First-principles data

r2SCAN meta-GGA gives UMgPt6 (P4/mmm) a mass density of 18.08 g cm⁻³, a ΔE vs. competing phases of -32 meV/atom, an atomization energy per atom of 5.94 eV atom⁻¹ and a Fermi-level density of states of 0.54 per eV per atom.
r2SCAN meta-GGA predicts that CoRhSi (Pnma) has a volume of 12.0 Å^3/atom.
DFT-LDA predicts that MAB phase Mo2AlB2(061) surface has a work function φ of 4.60 eV.
r2SCAN meta-GGA gives LiTiO2 (I41/amd) a maximum local magnetic moment of 0.29 μ_B, a J_s of 0.00 T, a modulus of the electron spin polarization P(E_F) of 0.00 % and an energy change from FM to the most stable non-FM ordering of -5 meV per magnetic atom.